Sc3In2GaN6 in Pm, Zr substituting for Sc (site 3 of 3), 1 in 12 by DFT-PBEsol (remark: doubtful: it relaxed to a cell whose proportions differ from the given one's by over 8%) => substitution energy E$_{sub}$ 0.53 eV
ScPtGe in Pnma, (001) surface, 14.8 Å film by DFT-HSE06 => calculated bandgap energy 0.00 eV
pyrochlore indium digermanate, point defect B$_{Ge}$, 1 out of 8 by r²SCAN+rVV10 => total magnetization of the cell 1 Bohr magnetons, largest atomic spin magnetic moment 0.422 Bohr magnetons
wurtzite indium mononitride by DFT-r2SCAN => lattice parameter a 3.551 Å, cell length c 5.728 Å, crystallographic density D$_x$ 6.839 g/cm^3, avg. NN distance r$_{NN}$ 2.163 Å, mean bond length at the N site for 4-fold coordination 2.166 Å [experiment: a = 3.53, c = 5.69 Å, density = 6.88 g/cm³]